First-principles data

When P on C's site at the C core of the 30° Shockley partial in SiC (space group F-43m) (Burgers vector 1/6⟨112⟩, line along ⟨110⟩, glide plane (111), core structure: glide set, with its core atoms paired along the line, one defect per 12.3 Å of line) is calculated with r2SCAN meta-GGA, the nearest-neighbor distance of P at the dislocation core, charge state +1 is 1.87 Å, the Löwdin atomic charge of P at the dislocation core (defect charge state +1) is 0.27 e, the distance of the lowest-energy site from the dislocation core centre, charge state +1 is 0.5 Å and the excess Voronoi volume, in the undecorated dislocation core, of the lowest-energy site for defect charge +1 is -3.5 %.
When P substituting for As at the As-core Lomer edge dislocation in GaAs (space group F-43m) (Burgers vector 1/2⟨110⟩, line along ⟨110⟩, glide plane (001), core structure: 5/7 ring, one defect per 16.0 Å of line) is calculated with r2SCAN meta-GGA (remark: the crystal between the cell's cores is strongly sheared), the distance between phosphorus and its closest atom in the bulk, charge 0 is 2.39 Å, the q_Löwdin(P), bulk, defect charge 0 is -0.07 e and the relaxation volume in the bulk, charge state 0 is -5.4 Å3.